First-principles data

a-SiO₂ (4.1 OH/nm²), reaction Ru(tmm)(CO)3 → Ru(tmm)(CO)2* + CO (Ru(tmm)(CO)3 = tricarbonyl(trimethylenemethane)ruthenium) at a full inhibitor layer of benzotriazole (bound by benzotriazole + OH* → C6H4N3* + H2O; 2.1 per nm²), 1.45 nm² surface unit cell, gas-phase pressure of 10 Pa by transition-state theory on ωB97M-V//r2SCAN+rVV10 (remark: not checked against measurements; an unconfirmed saddle; one patch of a glass that a learned potential made; the slab has a lower form; with estimated vibrations) => log k (base 10, k in s⁻¹) for the surface reaction from the adsorbed state at 250 °C -7.1